{"formula": "SnGe4STe2Se2", "sg": "Pm, No. 6", "xc": "PET-OMat-S (machine-learned potential)", "ΔEf [eV/atom]": -0.20}